Calculated properties

According to r2SCAN meta-GGA, Na3LiO2 (space group P42/mnm) has a volumetric mass density of 2.09 g cm⁻³ and a crystal binding energy relative to isolated atoms of 3.15 eV atom⁻¹.
According to GGA-PBE, orthorhombic LaAu₂Ga (space group No. 63) has a total magnetic moment per atom of 0.00 Bohr magnetons per atom.
According to r2SCANh, tetragonal perovskite BaTiO₃ has a calculated VBM–CBM gap of 3.08 eV. Experiment gives BaTiO3 (P4mm) a band gap of 3.2 eV (tetragonal).
According to r2SCAN+rVV10, triclinic TlAg₃Te₂ (space group No. 2) has a shear modulus of elasticity of 10.6 GPa and a tensile modulus of 29.1 GPa.
At the r2SCAN meta-GGA level, orthorhombic MnRh₂H (space group No. 62) shows a ΔHf of -0.24 eV atom⁻¹.
According to r2SCAN meta-GGA, trigonal ordered ZrAs₀.₂₅P₀.₇₅ (space group No. 164) has a ΔHf of -1.47 eV atom⁻¹.
According to r2SCAN+rVV10, monoclinic ordered In₀.₅Al₀.₅Cl₂ (space group No. 14) has a ΔHf of -1.61 eV atom⁻¹.
According to r2SCAN+rVV10, triclinic ordered As₂Te₀.₅Se₂.₅ (space group No. 2) has a volumetric mass density of 5.06 g cm⁻³, a formation energy with respect to competing phases of 7 meV atom⁻¹ and a crystal binding energy relative to isolated atoms of 2.93 eV atom⁻¹.
At the r2SCAN meta-GGA level, Ni9H (space group I-4m2) shows a volumetric mass density of 8.98 g cm⁻³, a formation energy with respect to competing phases of 45 meV atom⁻¹, a crystal binding energy relative to isolated atoms of 4.38 eV atom⁻¹ and a DOS at EF of 1.26 per eV per atom.
At the r2SCAN+rVV10 level, monoclinic NbSCl₃ (space group No. 13) shows an atomic volume of 24.2 A^3/atom.
According to r2SCAN meta-GGA, cubic Cr₅O₈ (space group No. 216) has a largest atomic magnetic moment of 2.26 μ_B, a saturation magnetization of 0.67 T and an E(lowest non-FM order) − E(FM) of -25 meV per magnetic atom.
At the r2SCAN meta-GGA level, K2PdBr6 (space group Fm-3m) shows a r2SCAN high-frequency relative permittivity of 5.16.
At the r2SCAN meta-GGA level, rhombohedral SrPbTi₂O₆ (space group No. 160) shows a calculated VBM–CBM gap of 2.71 eV. In the lab, Pb0.5Sr0.5TiO3 (alloy) shows an optical gap of 3.55 eV (film).
At the r2SCAN+rVV10 level, rhombohedral RhPo₆Cl₃ (space group No. 167) shows a total magnetic moment per atom of 0.00 Bohr magnetons per atom.
According to r2SCAN+rVV10, hexagonal MnNiGe (space group P63/mmc) has an atomic volume of 12.8 A^3/atom.
At the r2SCAN meta-GGA level, tetragonal BeBP₂ (space group No. 122) shows a volumetric mass density of 2.55 g cm⁻³, a formation energy with respect to competing phases of 240 meV atom⁻¹, a crystal binding energy relative to isolated atoms of 4.37 eV atom⁻¹ and a DOS at EF of 0.42 per eV per atom.